Computed values

* threefold-coordinated As atom (two Ga neighbors, one Al neighbor, one dangling bond) near the Al₂O₃/As-terminated GaAs(001) interface, 1.0 Å into the GaAs from interface 2, the lower As-terminated (001) face of GaAs against Al2O3, total charge 0, reaction: among the atoms of As• + HF, a step that breaks As-H and Al-F and forms As-H and Al-F: LC-ωPBE (remark: one path at one site in one model; the dangling bond's spin starts on another atom; an end point may not be fully relaxed; not checked against measurements) energy of the initial state relative to the neutral passivated site alone and a free H atom -3.25 eV, energy of the final state relative to the neutral passivated site alone and a free H atom -1.95 eV